DFT results

r2SCAN+rVV10 run on bare Ru(0001) surface, reaction Hf(MeCp)2Me2 → C14H19Hf* + H* (by C-H scission; Hf(MeCp)2Me2 = dimethylbis(methylcyclopentadienyl)hafnium) at a full inhibitor layer of butanethiol (bound by BuSH → C4H9S* + ½ H2; 5.7 per nm²), less one molecule per cell,, 1.57 nm² cell finished: Bader charge on the reacting Ru atom in the transition state = 0.08 e, Bader charge on the reacting C atom in the transition state = -0.13 e, Bader charge on the reacting H atom in the transition state = -0.05 e